{"formula": "La4TlKO4Te3", "sg": "Cmmm, orthorhombic", "xc": "Slack's formula on r2SCAN's elastic constants", "κL (Slack, 300 K) [W/(m K)]": 0.6}
{"formula": "ScNb4Ge3", "sg": "I4/mcm", "case": "(111) surface", "xc": "DFT-r2SCAN", "vacuum work function [eV]": 3.97}
{"formula": "YLuErHoO6", "sg": "Ibca, orthorhombic", "xc": "DFT-r2SCAN", "ρ_calc [g/cm^3]": 7.97}
{"formula": "NiLa2Si", "sg": "Amm2, orthorhombic", "xc": "DFT-r2SCAN", "ρ_calc [g/cm^3]": 6.26, "decomposition energy (negative if stable) [meV per atom]": 33, "atomization energy per atom [eV/atom]": 4.87, "electronic density of states at the Fermi level N(EF) [per eV per atom]": 0.66}
{"formula": "Pd2Zr3LiN", "sg": "Pmma, orthorhombic", "xc": "DFT-r2SCAN", "magnetic moment [Bohr magnetons per atom]": 0.00}
{"formula": "BeSrPF", "sg": "P4/nmm, tetragonal", "xc": "HSE06 with spin-orbit coupling where it matters, at 300 K", "hole density-of-states effective mass (HSE06) [m₀]": 1.92}
{"formula": "Cu3Au-type Rh3Hf", "xc": "DFT-r2SCAN", "average vacancy-set energy [eV]": 2.54}
{"formula": "Zr3C2Bi2", "sg": "P-3m1, trigonal", "xc": "DFT-r2SCAN", "volume [Å³/atom]": 20.7}